epsilon-TiH2 in #139 / PET-OMAD-S (machine-learned potential) / lowest ω_opt(Γ) (< 0 if imaginary): 1153 cm⁻¹
hexagonal HfMoN2 in #187 / PET-OMat-S (machine-learned potential) / ΔH_f: -0.89 eV/atom